Simulation summary

compound, case, functional, remark, result
am-InGaZnO4, "O atom (bonded to 1 Ga and 3 Zn; 3.16 Å from the defect) at interstitial H (charge -1; as a hydroxyl; nearest metals Zn at 2.5 Å, Zn at 2.6 Å, In at 2.6 Å, In at 2.8 Å and Ga at 2.9 Å)", DFT (r2SCAN), "such values missed their lab check; a learned potential made the glass; metals trap two of the electrons, and in HSE06 such forms are almost never as stable as charge +1; includes a lasting rearrangement of the glass", ¹⁷O QCC (C_Q) -2.27 MHz; quadrupole asymmetry parameter η 0.84
NaCl-type MgO, "(111) layer biaxially strained by -2%, R-3m space group, pseudocubic axes a, b, c sorted from shortest to longest", DFT-PBEsol, not checked against measurements, unit-cell dimension a 4.165 Å; b-axis lattice constant 4.165 Å; lattice constant c 4.165 Å; cell volume per formula unit 18.05 Å³; largest departure of a unit-cell angle from 90° 1.1 °
"substitutional Cl on Co sites at the CoSi(001)/TiN(111) interface (B20 CoSi, Ti-terminated TiN)", "interfacial solute density of one atom per 1.15 nm², 6:15 surface cells in coincidence at 0°, TiN side strained by 1.5% and -2.4%", DFT (r2SCAN), "not checked against measurements; an idealized interface, with no sites tried inside the TiN; the host has moments that may be an artifact; the interface was relaxed in a higher electronic state; the conductor would break within itself first", energy to move a solute from a substitutional site in bulk CoSi to the CoSi fracture surface (negative if bound) -7.88 eV
isolated Ru adatom on the single-layer W0.75Ru0.25/W(110) surface alloy, -, transition-state theory on r²SCAN+rVV10, not checked against measurements; the added element's arrangement is assumed, hopping rate per path in the easiest direction at 25 °C 1.5e-05 s⁻¹; hopping rate per path in the easiest direction at 100 °C 0.040 s⁻¹; hopping rate per path in the easiest direction at 250 °C 310 s⁻¹; hopping rate per path in the easiest direction at 400 °C 45000 s⁻¹